DFT results

Calculations on tetragonal PdNi2Ga in P4/mmm with AM05 yield a density of states within about 0.2 eV of the Fermi level of 0.959 states/eV per atom, a mean Fermi velocity of 2.508 10⁵ m/s, a spin polarisation near the Fermi level of -38.17 % and a largest spin moment on one atom of 0.322 μB. Calculations on BiSbSTeSe in Cm with PET-OMat-S+D3(BJ) (machine-learned potential) (remark: without LO-TO splitting) yield a top optical phonon of 234 cm⁻¹. With SevenNet-0 (machine-learned potential), we obtain for hexagonal Sc2AsBi in P63/mmc (pressurized to 1.5 GPa) a volume of 23.3 Å³ per atom. Calculations on 1T-TaTe2 in P-3m1 with r2SCAN+D3(BJ) (remark: without LO-TO splitting) yield a top optical phonon of 221 cm⁻¹. With PET-OMAD-S (machine-learned potential), we obtain for trigonal Sr3Li2Mg2P4 in P-3m1 a lowest optical phonon at the zone centre (negative if imaginary) of 70.65 cm⁻¹. With r2SCAN, we obtain for body-centered tetragonal In (-0.8% [110] uniaxial strain) a resistivity at 300 K of 10.7 μΩ cm. When unstrained In (I4/mmm) is measured, the resistivity is 8.2 μΩ cm (273 K, ideal part, residual resistivity excluded; mean over directions). With rev-vdW-DF2, we obtain for Cd5ZnSeS3Te2 in Cm an energy of formation of -0.58 eV per atom. Calculations on orthorhombic GaAlNP in Pmc21 (pressurized to 6 GPa) with mBJ yield a calculated smallest direct gap of 1.352 eV. Calculations on AlN in F-43m (+2% biaxial strain in the (001) plane, other dimensions held) with MEAM (force field) yield an energy relative to the unstrained cell of 12.27 meV/atom and a mean in-plane stress, positive in tension of 8.995 GPa. With PET-OMat-S (machine-learned potential), we obtain for ScKTe2 in P-3m1 a bulk modulus of 30 GPa. Calculations on monoclinic ZrWTi2Si4 in Pm with r2SCAN+SOC yield a calculated band gap of 0.00 eV. With HSE06, we obtain for La2AsS in P4/mmm a calculated band gap of 0.00 eV. With PBEsol, we obtain for orthorhombic Sr3CaS3O in Amm2 an energy of formation of -2.25 eV per atom. With PBEsol, we obtain for tetragonal K4Na3AgO4 in I-42m (remark: doubtful) a hole mass (harmonic mean over directions) of 2.668 m_e. With HSE12s, we obtain for Zr2Ta2CoIrSi4 in C222 a density of states within about 0.2 eV of the Fermi level of 0.470 states/eV per atom, a spin polarisation near the Fermi level of 15.94 % and a largest spin moment on one atom of 2.030 μB. Calculations on Sc2MnAuC in P4/mmm (at 6 GPa) with r2SCAN (remark: not the ground state; without LO-TO splitting) yield a top optical phonon of 685 cm⁻¹.